Calculated properties

Crystal & Symmetry & System & Method & Remark & Result \\
\hline
Ca2PdAu & - & (110) film, about 10 Å thick, with Sc for the outermost Ca & optB88-vdW & - & electronic DOS in a window of about ±0.2 eV centered on the Fermi energy 0.850 states/eV per atom \\
B1 Ir2 Zn2 & P4/mbm, tetragonal & (100) slab, film thickness 8.5 Å & LDA & doubtful: it includes the strain energy of another functional's geometry & γ_surf 3.19 J m-2 \\
AlB5P5As & Pm & - & r2SCAN & - & lattice parameter a 5.837 Å; b-axis length 3.322 Å; cell length c 8.262 Å \\
S8 Sn1 Ti2 Zr1 & P2/m, monoclinic & neutral interstitial tin (Snᵢ), supercell size: 24 atoms & r2SCAN+D3(BJ) & - & largest host-atom relaxation distance 0.381 Å \\
ordered ZnSe₀.₄Te₀.₆ & Imm2, orthorhombic & neutral tellurium-on-selenium antisite (Te_Se), 30 atoms per supercell, pure elements as reference & SevenNet-l3i5 (machine-learned potential) & - & formation energy 0.46 eV \\
Ni1 Pt2 Zn1 & I4/mmm, tetragonal & (100) slab, film thickness 9.7 Å & r2SCAN & - & net magnetization 0.32 μB/atom \\
In2 Pd3 Sb1 & - & (110) slab, about 12 Å thick, orientation given in the ordered crystal's axes, with gallium in place of the outermost indium & PBEsol & - & electronic DOS in a window of about ±0.2 eV centered on the Fermi energy 0.469 states/eV per atom \\
Al8 As1 N4 P2 Sb1 & Pm, monoclinic & - & r2SCAN & - & mass per unit volume 3.555 g/cm3; avg. NN distance r_NN 2.052 Å; lattice parameter a 5.919 Å; b-axis length 3.387 Å; cell length c 12.53 Å; lattice angle β of the conventional cell 99.52 ° \\
Al1 Fe8 Ti3 & R3m, rhombohedral & neutral iron monovacancy (V_Fe) (site 2 of 4), 36 atoms per supercell, pure elements as reference & PBEsol & doubtful & formation energy 2.17 eV \\
Ba1 Pd1 Zn2 & Cmcm, orthorhombic & - & r2SCAN & - & formation energy -0.47 eV per atom \\
Y3Fe2B2N3 & I4/mmm & (100) surface, 3.4 Å film & HSE06 & doubtful & electron work function 2.83 eV \\
half-Heusler lithium magnesium nitride & - & (110) slab, film thickness 8.8 Å & LDA & - & ionization energy 4.36 eV \\